Computed values

At the HSE06 level, the (010) surface of GaAl2As2Sb in Cm (8.4 Å film) shows an ionization potential of 5.5 eV. At the LDA level, a sheet of Ge4SSe3 shows an ionization potential of 4.4 eV.